TlSb2 (P6/mmm) (constrained to the TlBi2 lattice) was studied in TPSS (remark: doubtful), where its mean magnitude of the group velocity on the Fermi surface equals 9.408 10⁵ m/s.
Sr4Sc2C (I41/amd) (pressure: 1.5 GPa) was studied in DFT (PBEsol), where its volume equals 32.4 Å3/atom.
V5Ru3 (P4/mmm) was studied in PET-OMAD-S (machine-learned potential), where its Hill-averaged shear modulus GH equals 95.40 GPa, its E_VRH equals 252.3 GPa, its elastic modulus C11 equals 361.0 GPa, its elastic modulus C12 equals 172.0 GPa, its elastic modulus C13 equals 178.5 GPa and its elastic modulus C33 equals 351.7 GPa.
Within r2SCAN meta-GGA, Ni2InSn (Ama2) (at 4 GPa) is found to have a density of states N(E) averaged over approximately EF ± 0.2 eV of 0.452 states/eV per atom.
Within AM05, Ni3AgCu2Al2 (Pmmm) is found to have a density of states N(E) averaged over approximately EF ± 0.2 eV of 0.371 states/eV per atom.
RuAsP (P2/m) was studied in DFT (PBEsol), where its volume equals 15.4 Å3/atom.
Within PET-MAD-S 1.6+D3(BJ) (machine-learned potential), monoclinic aluminum niobate (uniaxially strained by +0.75% along [010]) is found to have a strain energy of 0.588 meV/atom and a uniaxial stress (tension positive) of 2.095 GPa.
Within DFT (PBEsol), Zr2V2C3 (C2/m) is found to have a formation energy of -0.77 eV atom⁻¹.